Simulation summary

With DFT (PBE), we obtain for the Cu2Al3(10-11) surface in R-3m (film thickness 9.8 Å) a workfunction of 4.23 eV.